DFT-HSE06 gives Mn on Ga's site next to O on N's site in wurtzite GaN [P63mc] (charge +1, spin 2, about Cs symmetry) a net spin on all the Ga atoms of 0.09 electrons, a net spin on all the Mn atoms of 3.88 electrons, a net spin on all the N atoms of -0.03 electrons and a net spin on all the O atoms of 0.07 electrons.
rev-vdW-DF2 gives the band of the Hf-Cl stretch of Cl bonded to Hf (the lower in wavenumber of 2 such; one mode per cell) at the reacting site after the step N-H* + HfCl4 → N-HfCl3* + HCl on β-Si₃N₄(101̄0) with 4.5 NH₂/nm² and 4.5 NH/nm² (supercell cross-section 1.3 nm²) (remark: such values missed their lab check in r2SCAN+rVV10; the product may have lower forms; less sure, as it couples to atoms that were held) a harmonic wavenumber of 296 cm-1.
rev-vdW-DF2 predicts that Mo(N(CH₃)₂)4* ⟶ Mo(N(CH₃)₂)3* + N(CH₃)₂* over Mo(110) with preadsorbed Si at 11.4 atoms nm⁻² (cell cross-section 1.75 nm^2) (remark: this method missed its lab check on clean surfaces' barriers; the surface itself rearranges; DFT didn't follow the whole path) has an energy of the transition state relative to the gas-phase reactant of -1.20 eV.
DFT-r2SCAN gives an O atom (neighbours Ga at 1.84 Å (which has 4 O), Zn at 1.87 Å (4 O), In at 2.12 Å (5 O); 3.0 Å from the defect) at interstitial H (charge -1; as H on metal; nearest metals In at 1.8 Å, In at 2.8 Å, Zn at 2.9 Å, Ga at 3.2 Å and In at 3.2 Å) in amorphous In-Ga-Zn oxide (In:Ga:Zn = 10:1:1) (remark: not checked against measurements; a learned potential made the glass; usually not the lowest form at this charge; includes a lasting rearrangement of the glass; without the cell's charged background, about 0.2 eV higher per unit of positive charge; with the core hole its sign may differ) an initial-state O 1s binding-energy shift (relative to its element's mean in the defect-free film) of -0.23 eV and an initial-state O 1s binding-energy shift (relative to the same atom without the defect) of -0.68 eV.
DFT-r2SCAN gives a freestanding nanowire (growth direction [100], diameter 0.92 nm) of HfSi₂ [No. 63] (wire stoichiometry Hf₅Si₁₀, 15 atoms in the 1D unit cell, temperature 300 K, axial current flow) (remark: not checked against measurements; partly reconstructed from the ideal cut; magnetic here, unlike the bulk, perhaps spuriously; its moments gain little, and may vanish with more k-points) a ballistic conductance (Fermi level shifted by -0.2 eV) of 3.35 G₀, a ballistic conductance (Fermi level shifted by -0.1 eV) of 2.25 G₀, a ballistic conductance (Fermi level shifted by +0.1 eV) of 2.87 G₀ and a ballistic conductance (Fermi level shifted by +0.2 eV) of 3.54 G₀.
HISS + one-dimensional multiphonon theory with HSE06 coupling predicts that a Co-for-Si substitution in 3C-SiC [No. 216] (spin magnetic moments of 3 and 4 μB in charge states 0 and -1, respectively, metastable in charge state 0) (remark: the spin is unsure; from an extrapolated curve; other routes probably dominate; such values missed their lab check badly, and real capture can be far faster) has a direct multiphonon capture cross-section at 300 K (hole capture at charge -1) of 4.1e-17 cm².
transition-state theory on r2SCAN+rVV10 with rev-vdW-DF2's prefactor predicts that one oxygen atom adsorbed on the bare (001) face of β-phase Mo₂N (remark: this method missed its lab check on barriers; the slab's magnetism may be an artefact) has a rate per path of hopping in the easiest direction (25 °C) of 1.3e+07 s⁻¹, a rate per path of hopping in the easiest direction (100 °C) of 1.9e+08 s⁻¹, a rate per path of hopping in the easiest direction (250 °C) of 3.9e+09 s⁻¹ and a rate per path of hopping in the easiest direction (400 °C) of 2.1e+10 s⁻¹.
RPBE//rev-vdW-DF2 predicts that the decomposition step of surface-bound cyclic C(CF₃)CHC(CF₃)OSiHO to cyclic C(CF₃)CHC(CF₃)OSiO plus adsorbed H on Cu(111) (remark: the top lies below the separated reactants or products) has an activation barrier from the adsorbed reactant of -0.19 eV.